Ge(001) with an overlayer of GeO2, Ge atom (bonded to 3 O at 1.75 to 1.77 Å and 1 Ge at 2.51 Å; 1.4 Å from the defect's centre; 2.9 Å into the amorphous GeO2 from the interface) at an O vacancy (charge 0; 1.5 Å into the amorphous GeO2 from the interface) in a stack by HSE06 ΔSCF (remark: atoms' shifts narrowly missed their lab check; one small model of the interface; includes this model's interface dipole) -> Ge 2p binding energy minus its mean over interior atoms of the germanium without the defect 1.40 eV